First-principles data

compound; symmetry; case; method; remark; result
MnRuBr6; C2/m; -; MACE-MPA-0 (machine-learned potential); doubtful: it includes the strain energy of another functional's geometry; ΔE_f -0.6 eV atom⁻¹
monoclinic UZr2O6; C2/m; -; PBEsol+SOC; doubtful: so small a gap may close between the k-points; calculated E_gap 0.1 eV
Mo6Ru7; R-3m; -; r2SCAN; -; calculated E_gap 0.0 eV
monoclinic Cs3Nb2S11; C2/c; -; AM05; doubtful: it includes the strain energy of another functional's geometry; ΔE_f -0.8 eV atom⁻¹
trigonal Ca2SnTe3; P-3m1; -; r2SCAN; -; V/N 33 Å³ per atom
cubic LiTiRhSn; F-43m; in the LiZrRhSn lattice; PBEsol; -; "mean nearest-neighbour distance 2.771 angstrom; mean distance d_avg of the 8 nearest atoms from the Ti site 2.771 angstrom"
SrHfN2O8; P-3; -; WC; doubtful: it includes the strain energy of another functional's geometry; ΔE_f -1.4 eV atom⁻¹
trigonal Hf2SnS2Se4; P3m1; at a pressure of 2 GPa; HSE06+D3; -; V/N 23 Å³ per atom
PbSn2ZnSe4; P2/m; -; HSE06; doubtful: it includes the strain energy of another functional's geometry; ΔE_f -0.4 eV atom⁻¹
orthorhombic GaAl3P2As2; Amm2; (010) biaxial strain, ε_∥ = -2.4%, ε_⊥ = 0; HSE06; -; calculated E_gap 1.7 eV
monoclinic Sc6S2Se2Te5; C2/m; -; HSE06+D3; -; calculated lowest direct bandgap 1.450 eV
orthorhombic Cu2PbSnSeTe3; Ama2; -; vdW-DF-cx; doubtful: it includes the strain energy of another functional's geometry; ΔE_f 0.0 eV atom⁻¹